Formula & Space group & Functional & Remark & Fractional change in magnetic moment per fractional change in volume & Hydrostatic bulk modulus [GPa] \\
\hline
AgMnSe$_4$Sn & No. 74 & r2SCAN meta-GGA & - & 0.55 & 59.4 \\
Hf2V2Ru & I4/mmm & r2SCAN meta-GGA & - & 2.35 & 138 \\
MnCrVSe4 & Cm & r2SCAN meta-GGA & - & 0.30 & 70.0 \\
Mg$_5$MnPt$_6$ & No. 71 & r2SCAN meta-GGA & - & 0.23 & 142 \\
C$_4$Ta$_2$TiV & No. 10 & r2SCAN meta-GGA & - & 7.09 & 285 \\
Ba5Sr2Mg & Pmc21 & r2SCAN meta-GGA & - & 0.05 & 9.6 \\
B$_4$CeRh$_4$ & No. 137 & r2SCAN meta-GGA & - & 4.87 & 228 \\
holmium nickelate perovskite & No. 62 & r2SCAN+U & 4f moments left out & 1.16 & 192 \\